Within r²SCAN+rVV10, HfCO$_4$ [P$\bar{1}$] is found to have a volume of 13 Å³ per atom.
Within r2SCAN, Cu3Si3B2 [P-1] is found to have a net magnetic moment μ of 0.0 Bohr magnetons per atom.
Within r2SCAN, Cs$_2$SrHgBi$_2$ [Pmc2$_1$] is found to have a net magnetic moment μ of 0.0 Bohr magnetons per atom.
Within r2SCAN, TaPd2Ge3 [Pbam] is found to have a heat of formation of -0.2 eV atom⁻¹.
Within r2SCAN, Ta$_4$C$_3$ [Cmmm] (no spin) is found to have a heat of formation of -0.7 eV atom⁻¹.
The (311) surface of Au3TaSe4 [P-43m] was studied in r²SCAN+rVV10 (remark: may be polar), where its specific surface energy equals 0.6 J/m^2.
Within PBEsol, V6CSb2Te2 [R-3m] is found to have a net magnetic moment μ of 0.0 Bohr magnetons per atom.
Within HSE06, Ca$_5$(BO$_3$)$_3$F [Cm] is found to have a calculated minimum vertical gap between the valence and conduction bands of 6.04 eV.
ScNiAs [F$\bar{4}$3m] was studied in HSE06, where its calculated minimum vertical gap between the valence and conduction bands equals 1.63 eV.
V$_6$NiSn [Pm$\bar{3}$] was studied in r2SCAN, where its net magnetic moment μ equals 0.5 Bohr magnetons per atom.
manganese aluminate (MnAl$_2$O$_4$) [Pnma] was studied in r²SCAN+U, where its largest atomic magnetic moment equals 4.20 Bohr magnetons, its spontaneous magnetization equals 0.00 T and its energy advantage of parallel spin alignment over the best alternative arrangement equals -14.7 meV per magnetic atom. Measurements on MnAl2O4 (spinel, Fd-3m) find an ordered moment of 3.3 μB (for Mn, neutron diffraction).
Sc$_2$Ge$_2$TeF$_{13}$ [P$\bar{1}$] was studied in r²SCAN+rVV10, where its shear modulus of elasticity equals 36 GPa and its modulus of elasticity equals 86 GPa.